Calculated properties

1. α-cristobalite SiO2(101) with 4.9 single silanols per nm², band of the rock of CH3 bonded to N (the higher in wavenumber of 2 such; 3 modes per cell) at the reacting site after the step Hf-O-H* + Zr(NMe2)4 → Hf-O-Zr(NMe2)3* + HNMe2 (earlier: HfCl4 binds at O-H and loses Cl as HCl, then H2O replaces the grafted group's Cl with OH, releasing HCl (three times)), 1.6 nm² cell: r2SCAN+rVV10 (remark: such values missed their lab check in r2SCAN+rVV10; the product may have lower forms) intensity-weighted harmonic frequency ΣI_iω_i/ΣI_i 1275 cm⁻¹
2. Si0.5Ge0.5(100)-(2×1), with one H on each dimer atom, band of the C-H stretch of CH2 bonded to C and N (mixed with the symmetric C-H stretch of CH3 bonded to N; the lower in wavenumber of 2 such; 3 modes per cell) at the reacting site after the step Si-H* + Hf(NEtMe)4 → Si-Hf(NEtMe)3* + HNEtMe, 1.2 nm² cell: rev-vdW-DF2 (remark: one random arrangement of the alloy; the product may have lower forms) intensity-weighted harmonic frequency ΣI_iω_i/ΣI_i 2868 cm⁻¹
3. amorphous InGaZnO4 surface model (OH coverage = 6.9 nm⁻²), band of the torsion of OH bonded to Ga (one mode per cell) at the reacting site after the step O-H* + AlMe3 → O-AlMe2* + CH4, lateral cell size 1.2 nm²: r2SCAN+rVV10 (remark: such values missed their lab check in r2SCAN+rVV10; one small patch, and a learned potential made the glass; the product may have lower forms) band position (harmonic approximation) 398 cm⁻¹, harmonic vibrational frequency upon H-to-D isotopic substitution 292 cm⁻¹
4. hexagonal GeO2, vacancy on the germanium sublattice paired with phosphorus at the germanium position, charge -1, C1 symmetry, local vibrational mode: the 6th highest of 6 found about its light atoms, mostly of atoms other than the defect's P and O, in a phonon gap: DFT (r2SCAN) (remark: its lab check passed, but had no case like this; further local modes may be missing) harmonic wavenumber ν̃ 385 cm⁻¹